Calculated properties

r2SCAN gives rhombohedral RbAu3Si (R3m) a calculated smallest direct gap of 0.246 eV.
PBEsol predicts that tetragonal TaRhPtMn (I-4m2) has a longitudinal speed of sound in a polycrystal of 5.072 km/s, a transverse speed of sound in a polycrystal of 2.794 km/s and an elastic Debye temperature of 381.4 K.
HSE06 gives tetragonal BeCu2GeSe4 (I-42m) a calculated band gap of 0.74 eV.
r2SCAN gives triclinic La3AuS6 (P-1) (ε_biax = -2.4% in the (001) plane) an energy relative to the unstrained cell of 9.901 meV/atom and a mean in-plane stress, positive in tension of -2.574 GPa.
HISS predicts that orthorhombic SrCa2Zn2 (Cmmm) (remark: without LO-TO splitting) has a highest zone-center phonon frequency of 174 cm⁻¹.
PET-OMAD-S (machine-learned potential) gives orthorhombic MoPt2 (Immm) (-3% [010] uniaxial strain) (remark: without LO-TO splitting) a highest zone-center phonon frequency of 197 cm⁻¹.
HSE06 predicts that orthorhombic Ta2Nb2AsSb3 (Pmm2) has a density of states within about 0.2 eV of the Fermi level of 0.163 states/eV per atom.
MS-PBEl predicts that hexagonal AlZr3 (P-6m2) (at the lattice parameters of MgZr3) has a density of states within about 0.2 eV of the Fermi level of 1.198 states/eV per atom and a mean Fermi velocity of 2.551 10⁵ m/s.